First-principles data

With HISS, we obtain for the (001) IrAsTe surface in P213 (9.2 Å film) (remark: doubtful: it includes the strain energy of another functional's geometry) a specific surface energy of 1.31 J m-2.
Calculations on an Al-for-Te substitution (Al_Te) (site 1 of 5) in Ga7Te10 in R32 (1 in 20) with HSE (remark: doubtful: it includes the strain energy of another functional's geometry) yield a substitutional energy of 2.91 eV.
With HSE, we obtain for Si5CGe4 in I-4 a theoretical max. energy gap near E_F of 1.165 eV and a theoretical E_gap (HOMO-LUMO) of 1.165 eV.
With r2SCAN+SOC, we obtain for NbCuAl in I4mm a theoretical band gap E_g of 0.00 eV.
Calculations on the (010) LiSeAsS surface in Cm (13.2 Å film) with HSE yield an ionization potential of 5.48 eV.
With GFN1-xTB (tight binding), we obtain for a N-for-C substitution (N_C) (site 1 of 4) in SnSi5C4Ge2 in Pmm2 (1 in 16) a near-Fermi-level density of states (DOS, window half-width ≈ 0.4 eV) of 0.081 states/eV per atom.
With rVV10, we obtain for a Sb-for-Hg substitution (Sb_Hg) in cinnabar-type HgO (1 in 12) a substitutional energy of -1.18 eV.
Calculations on CaIrGaAl in R3m with GGA-PBEsol yield a mean atomic volume of 20.4 Å^3/atom.